Task: estimate the PET-OMAD-S (machine-learned potential) result for V2RhC (space group R3m).
Answer: elastic stiffness c44 79.60 GPa, Voigt-Reuss-Hill Poisson ratio ν_VRH 0.310, longitudinal wave velocity of the polycrystalline aggregate 6.925 km/s, v_t (polycrystal) 3.632 km/s and θ_D from elastic constants 541.4 K

Q: What does MACE-MPA-0 (machine-learned potential) give for FePtNi (space group I4mm)?
A: The atomic volume is 13.0 Å³/atom.

Task: estimate the GGA-PBEsol result for ZrSb2 (space group I4/mcm) (remark: doubtful).
Answer: ab-plane electron-phonon resistivity at 300 K 46.08 uOhm cm, c-axis electron-phonon resistivity at 300 K 36.76 uOhm cm, λ_ep 0.090 and electron mean free path at 300 K 22.26 nm

Task: estimate the PET-OMAD-S (machine-learned potential) result for MoC (space group Cmcm) (at 8 gigapascals) (remark: without LO-TO splitting).
Answer: highest Γ-point phonon frequency 579 cm⁻¹

Q: What does HSE give for Cu2SiSe3 (space group Cmc21)?
A: The atomic volume is 21.1 Å³/atom.

Task: estimate the HSE result for Cu2FeGeSe4 (space group I-42m).
Answer: net spin moment 0.00 μB per atom

Task: estimate the r2SCAN+D3(BJ) result for Bi3S3O2 (space group I4/mmm) (+2.4% biaxial strain in the (001) plane).
Answer: strain perpendicular to the (001) plane -1.692 %

Task: estimate the r²SCAN result for CaAg2SnSe4 (space group I-4) (remark: doubtful).
Answer: hole conductivity effective mass (directional harmonic mean) 0.800 m0